Simulation summary

DFT (r2SCAN) run on ordered Ga₀.₅Al₀.₅BO₃ [R3̄], (011̄2) surface, top layer a half layer of B₂O₂, then 2 O finished: outer atoms move out from slab middle (O) = -0.14 Å, outer atoms move out from slab middle (B) = -0.54 Å